{"compound": "AgNi2La2", "space_group": "#127", "method": "DFT (r2SCAN)", "interband ε2 (3 eV)": 9.3, "interband ε2 (5 eV)": 5.7}
{"compound": "Cu2IrLa8", "space_group": "#12", "method": "DFT (r2SCAN)", "electrons per atom (filled shells, La 5d)": 2.2, "band centre from the Fermi level (filled shells, La 5d) [eV]": -1.35, "electrons per atom (filled shells, La 4f)": 0.1, "band centre from the Fermi level (filled shells, La 4f) [eV]": -1.39, "electrons per atom (filled shells, Ir 5d)": 7.9, "band centre from the Fermi level (filled shells, Ir 5d) [eV]": -2.98}
{"compound": "Al16Fe7Zr6", "space_group": "#225", "method": "DFT (r2SCAN)", "magnetisation [T]": 0.083, "spin polarisation at Fermi level [%]": 9}
{"compound": "NaKTe", "space_group": "#62", "method": "r²SCAN+rVV10", "mean Bader basin volume (K) [Å³]": 23.8, "mean Bader basin volume (Na) [Å³]": 10.9, "mean Bader basin volume (Te) [Å³]": 64.9}
{"compound": "Au4Pt4Pd", "space_group": "#139", "method": "DFT (r2SCAN)", "electrons per atom (filled shells, Pd 4d)": 9.4, "band centre from the Fermi level (filled shells, Pd 4d) [eV]": -2.14, "electrons per atom (filled shells, Pt 5d)": 9.1, "band centre from the Fermi level (filled shells, Pt 5d) [eV]": -2.73, "electrons per atom (filled shells, Au 5d)": 9.7, "band centre from the Fermi level (filled shells, Au 5d) [eV]": -4.17}
{"compound": "PdGeTe4", "space_group": "#10", "method": "r²SCAN+rVV10", "remark": "metallic, and in good metals electrons carry most of the heat", "bulk over shear modulus": 2.36, "longitudinal sound speed [km/s]": 3.70, "transverse sound speed [km/s]": 1.92, "mean sound speed [km/s]": 2.15, "Debye temperature [K]": 218, "minimum lattice thermal conductivity [W/(m K)]": 0.48}
{"compound": "Bi3SnPd4Sr2", "space_group": "#115", "method": "r²SCAN+rVV10", "field gradient Vzz (Sr) [×10²¹ V/m²]": -0.88, "field gradient's asymmetry (Sr)": 0.74, "quadrupole coupling size (Sr) [MHz]": 6.47, "highest NQR line (Sr) [MHz]": 1.03, "field gradient Vzz (Sn) [×10²¹ V/m²]": -13.2, "field gradient's asymmetry (Sn)": 0.00}
{"compound": "Y8S7", "space_group": "#225", "method": "DFT (r2SCAN)", "remark": "metallic, and in good metals electrons carry most of the heat", "bulk over shear modulus": 1.99, "longitudinal sound speed [km/s]": 5.69, "transverse sound speed [km/s]": 3.13, "mean sound speed [km/s]": 3.48, "Debye temperature [K]": 369, "minimum lattice thermal conductivity [W/(m K)]": 0.84}